Simulation summary

Pb2Hg2SSe3 in Pm; PBE; hole eff. mass (directional harmonic avg.) 0.629 m_0
Ga2Al3BN6 in P3m1; optB88-vdW; hole eff. mass (directional harmonic avg.) 0.686 m_0
HgNI in P21/c, pressure: 4 GPa; r²SCAN; hole eff. mass (directional harmonic avg.) 0.358 m_0
Na3AlF6 in Fm-3m; r²SCAN (remark: doubtful); hole eff. mass (directional harmonic avg.) 3.268 m_0